Li₂Sn(OH)₆ [P2₁/c, no. 14]
functional: HSE06
net magnetic moment μ: 0.00 μB/atom

CuHg2AlTe4 [I-4]
functional: r2SCAN
net magnetic moment μ: 0.00 μB/atom

TmOs₂Si₂ [I4/mmm, no. 139]
functional: r2SCAN
remark: 4f moments left out
net magnetic moment μ: 0.00 μB/atom

Y₂HfN [Immm, no. 71]
functional: r2SCAN
net magnetic moment μ: 0.00 μB/atom